| Crystal | System | Theory | Remark | Result |
|---|---|---|---|---|
| a-InGaZnO4 obtained at a quenching rate of 270 K ps⁻¹ | O atom (of a hydroxyl; neighbours Ga at 2.02 Å (which has 5 O), Zn at 2.07 Å (5 O), In at 2.23 Å (5 O); H at 0.974 Å; 0.97 Å from the defect) at interstitial H (charge +1; as a hydroxyl; nearest metals Zn at 2.6 Å, Ga at 2.7 Å, In at 2.7 Å, Zn at 2.7 Å and Zn at 2.8 Å) | r2SCAN ΔSCF | a learned potential made the glass; without the cell's charged background, about 0.2 eV higher per unit of positive charge | O 1s core-level binding energy shift relative to the O average in the defect-free film 1.65 eV |
| amorphous SiO2 with 4.1 OH per nm² | etch step (*O)2SiF(OH) + HF(g) + HF(g) → (*O)2SiF2 + HF(g) + H2O(g) (HF replacing OH, with a second HF as the proton's relay), at a site where one Si atom starts bonded to F at 1.59, O at 1.59, O at 1.61, O at 1.63 Å, 1.45 nm² cell | r2SCAN+rVV10 | not checked against measurements; one patch of a glass that a learned potential made; one site of one small amorphous model; the reference surface relaxed to a lower form; the surface is metastable, as it has a lower form | ΔEco-ads of the two molecules prior to reaction (negative means binding) -1.19 eV; energy change of reaction, separated reactants to products after desorption -0.26 eV; energy of reaction from the isolated reactants to the adsorbed products, without desorption -1.33 eV; energy to desorb both gaseous products 1.06 eV |